First-principles data

DFT (r2SCAN) predicts that cubic Nb$_{2}$MoMn [Fm$\bar{3}$m] has an intraband plasma frequency of 5.74 eV, a root-mean-square Fermi velocity of 7.13 ×10⁵ m/s, a ρ$_{0λ}$ product of 11.2 ×10⁻¹⁶ Ω m² and a current spin polarization of -51 %.
DFT (r2SCAN) predicts that tetragonal TiTaIrPt [I$\bar{4}$m2] has an intraband plasma frequency of 4.92 eV, a root-mean-square Fermi velocity of 4.26 ×10⁵ m/s, a ρ$_{0λ}$ product of 9.71 ×10⁻¹⁶ Ω m², a minimum plasma frequency of 4.41 eV, a Drude plasma energy (maximum over directions) of 5.16 eV and a resistivity × MFP along the best axis of 8.82 ×10⁻¹⁶ Ω m².